Calculated properties

Formula, Case, Theory, Remark, Result
otherwise bare Si(001)-(2×1), "reaction GaCH3* → Ga* + CH3* (decomposition of an adsorbed fragment; the group's CH3 moves to a surface Si atom that is two bonds from its site) bridging the two atoms of one dimer (Si and Si), 2.36 nm² surface cell", HSE06-D3(BJ)//r2SCAN+rVV10, r2SCAN+rVV10 missed its lab check on barriers; the surface rearranged as it relaxed, activation barrier (from the start of the path) 1.01 eV; reverse barrier 2.04 eV
"methylated amorphous SiO2 (a model of SiOCH), with 2.8 Si-CH3 and 1.4 OH per nm²", "reaction OH* + AcOH → OAc* + H2O (AcOH = acetic acid), 1.45 nm² cell", optB88-vdW//r2SCAN+rVV10, "r2SCAN+rVV10 missed its lab check on barriers; a lower, reacted state exists; one patch of a glass that a learned potential made; the slab may have a lower form", activation barrier (from the adsorbed state) 0.92 eV
Si0.5Ge0.5(100)-(2×1) with one F per dimer atom, "etch step (*Ge)2(*SiF)GeF + H(g) → (*Ge)(*SiF)GeHF + *Ge• (H• breaking the Ge-Ge back bond), 1.22 nm² surface cell", r2SCAN+rVV10, this method missed its lab check on barriers; no saddle was found; one random arrangement of the alloy; semilocal DFT tends to lower or remove radicals' barriers, activation barrier (from the start of the path) 0.00 eV
amorphous Si3N4 with 4.3 NH2 and 4.3 NH per nm², "reaction N-H* + WOCl4 → N-WCl4(OH)*, 1.16 nm² cell", optB88-vdW//r2SCAN+rVV10, r2SCAN+rVV10 missed its lab check on barriers; includes a surface proton's move; its edge-sharing tetrahedra may be unusually reactive; one patch of a glass that a learned potential made; other bonds change too; the slab has a lower form, activation barrier (from the adsorbed state) 1.36 eV
"Ge(110), with one H on each top Ge atom", "etch step (*Ge)(*GeH)2GeH + HBr(g) → (*Ge)(*GeH)GeHBr + *GeH2 (HBr breaking the Ge-Ge chain bond), 1.36 nm² cell", rev-vdW-DF2//r2SCAN+rVV10, r2SCAN+rVV10 missed its lab check on barriers, activation barrier (from the adsorbed state) 1.56 eV; transition-state energy (relative to the separated reactants) 1.39 eV; reverse barrier 1.12 eV; overall barrier (largest rise from any state to a later one) 1.56 eV
a-Al2O3 (7.2 OH/nm²), "reaction O-H* + Ru(EtCp)2 → O-Ru(EtCp)* + EtCpH (Ru(EtCp)2 = bis(ethylcyclopentadienyl)ruthenium) at a full inhibitor layer of acetylacetone (enol) (bound by Hacac + OH* → C5H7O2* + H2O; 3.6 per nm²), 1.11 nm² supercell", r2SCAN+rVV10, "not checked against measurements; crowded by its periodic images; from a constrained structure, not a true saddle; one patch of a glass that a learned potential made; the slab has a lower form", activation barrier (from the adsorbed state) 4.69 eV